We ran RPBE on NH2 on clean TaC(100) (molecular adsorption, coverage 0.78 nm⁻²) and found that its shortest N(adsorbate)-Ta(surface) bond length is 2.03 Å.